Simulation summary

[SevenNet-l3i5 (machine-learned potential)] BaScIrO6 in P312: formation energy from the elements = -1.88 eV per atom
[CHGNet 0.3.0 (machine-learned potential)] hexagonal GOS, (11-20)-oriented surface, 7.6 Å thick layer: surface energy per unit area = 0.80 J m-2
[r2SCAN] VTaMo2O10 in P4mm, tungsten substitutional on molybdenum, sublattice concentration 1/4: unit-cell parameter a = 6.920 Å, lattice parameter c = 3.962 Å, mean distance between the dopant and its 4 nearest neighbours = 1.778 Å, per-atom volume change ΔV/V_0 = 0.348 %
[PBEsol+DMFT] Co2AgSn4 in R-3m: calculated band gap = 0.00 eV